Simulation summary

PBEsol gives a neutral Cu-on-Zr antisite in ZrAgCu4 (F-43m) (24-atom cell) an average nearest-neighbor outward relaxation at the defect site of -0.026 angstrom and a maximum host-atom displacement of 0.030 angstrom.